First-principles data

When Al2O3/Al0.25Ga0.75N(0001) with N_O near the interface (2.9 Å into the amorphous Al2O3 from interface 2, the N face, (000-1), of Al0.25Ga0.75N against Al2O3, at a site bonded to 3 Al) is calculated with HISS (remark: one site in one model; not converged with the cell's size; its depth differs with its charge; the same calculation in HSE06 missed its lab check), the +2/0 CTL relative to the Al0.25Ga0.75N VBM is 1.40 eV.

We ran r2SCAN on a gallium vacancy near the interface of SiO2 with the two polar faces of Al0.25Ga0.75N (3.2 Å into the Al0.25Ga0.75N from interface 1, the metal face, (0001), of Al0.25Ga0.75N against SiO2, at a site bonded to 4 N) (remark: one site in one model; a broken-symmetry spin state; the same calculation in HSE06 missed its lab check) and found that its +1/0 CTL relative to the Al0.25Ga0.75N VBM is 0.31 eV.

When H_i near the Si3N4/Al0.25Ga0.75N interface, both polar faces of Al0.25Ga0.75N (0.1 Å into the amorphous Si3N4 from interface 2, the N face, (000-1), of Al0.25Ga0.75N against Si3N4, bonded to 1 N at charge +1, bonded to 1 Si at charge -1) is calculated with r2SCAN (remark: one site in one model; one charge is only metastable; includes a wider rearrangement of the stack; its depth differs with its charge; the same calculation in HSE06 missed its lab check), the +1/-1 CTL relative to the Al0.25Ga0.75N VBM is 3.07 eV.